Computed values

In₂Ga₂TeSe₃ [#42]
functional: PBEsol
remark: doubtful: the cell and its end members may not have kept one structure
enthalpy of mixing ΔH_mix from the I4/mcm end members InGaSe₂ and InGaTe₂: 9.896 meV atom⁻¹

MgScB4 [Immm]
functional: optB88-vdW
near-Fermi-level density of states (DOS, window half-width ≈ 0.4 eV): 0.193 states/eV per atom

ordered Sn₀.₅Ge₀.₅Te (010) surface [#8], 4.3-Å-thick slab
functional: LDA
conduction band minimum below the vacuum level: 3.95 eV

Cs2TiPCl [P-6m2]
functional: r2SCAN
near-Fermi-level density of states (DOS, window half-width ≈ 0.2 eV): 0.501 states/eV per atom
spin polarisation near the Fermi level: 84.09 %
maximum local spin moment: 1.383 μ_B

Pb₄S₂SeTe (112̄0) surface [#160], 8.8-Å-thick slab
functional: r²SCAN0
ionisation energy: 5.58 eV

Cu₄Zn₂HfTiSe₈ [#5]
functional: PBEsol
remark: doubtful
harmonic mean of the directional hole effective masses: 0.633 m_e

VW₃Ge₂Si₆ (100) surface [#12], 7.9-Å-thick slab
functional: PBEsol
surface energy per unit area: 2.33 J m-2

PtAgCu₃ intermetallic [#160]
functional: EAM (force field)
bulk modulus: 141 GPa

zirconium tantalum carbide ZrTa₅C₆ [#164]
functional: PBE
ΔEf: -0.72 eV per atom

NbW intermetallic [#65], (010) surface plane, 13.5-Å-thick slab
functional: PBEsol
work function: 4.68 eV

Cu4InGaAl2O8 [P2/m]
functional: PBE
enthalpy of mixing ΔH_mix from the Pnnm end members Cu₂InAlO₄ and Cu₂GaAlO₄: 16.07 meV atom⁻¹

Mg₂SnGeO₆ [#146], neutral Sn_Ge defect, 40-atom simulation cell
functional: PBE
mean outward relaxation of the nearest neighbours around the defect: 0.123 angstrom
maximum displacement of a host atom from its unrelaxed position: 0.163 angstrom